{"formula": "monoclinic CaNi4S4O4", "sg": "C2/m, no. 12", "xc": "LDA", "remark": "doubtful: it includes the strain energy of another functional's geometry", "enthalpy of mixing ΔH_mix from the R-3m end members CaNi4O8 and CaNi4S8 [meV/atom]": 29.09}